Simulation summary

According to rev-vdW-DF2, the band of the in-plane vibration of H bonded to three Mo (mixed with the up-and-down vibration of H bonded to three Mo; 2 modes per cell) at the reacting site after the step SiH4 → SiH3* + H* on bare Mo(110) (1.1 nm² cell) (remark: such values missed their lab check in r2SCAN+rVV10; the product may have lower forms) has a mean harmonic wavenumber weighted by IR intensity of 743 cm⁻¹.